Within PET-OMat-S (machine-learned potential), orthorhombic CuNbPd₆ (space group Amm2, #38) is found to have an incompressibility of 165 GPa. Within HSE06 hybrid DFT, tetragonal CuOsSc₂ (space group P4/mmm, #123) is found to have an incompressibility of 110 GPa.